We ran RPBE on grain boundary diffusion of Ti along the Σ5 (210)[001] symmetric tilt grain boundary in fcc Al (remark: the same calculation in r2SCAN missed its lab check; may depend on the cell's width) and found that its Ti_Al–V_Al pair migration barrier along [001] is 0.95 eV, its Ti_Al–V_Al pair migration barrier along [1-20] is 1.08 eV, its diffusion barrier of the Ti interstitial or interstitialcy along [001] is 1.02 eV and its diffusion barrier of the Ti interstitial or interstitialcy along [1-20] is 1.37 eV.